Compound & System & Method & Remark & ¹⁷O NMR quadrupolar coupling parameter C_Q [MHz] \\
\hline
amorphous InGaZnO$_{4}$ generated with a cooling rate of 270 K/ps & O atom (bonded to 2 In and 1 Zn; 2.42 Å from the defect) at an O vacancy (charge +2; the missing O was bonded to 3 In; nearest metals In at 2.3 Å, In at 2.5 Å, In at 2.7 Å, In at 3.2 Å and Ga at 3.5 Å) & HSE06 on r2SCAN geometries & such values missed their lab check; a learned potential made the glass & 6.67 \\